First-principles data

We ran PET-OMat-S (machine-learned potential) on tetragonal MgInZr₈Cu₂ (I4/mmm) and found that its transverse sound velocity v_t of the polycrystalline aggregate is 2.322 km/s and its θ_D from elastic constants is 279.7 K.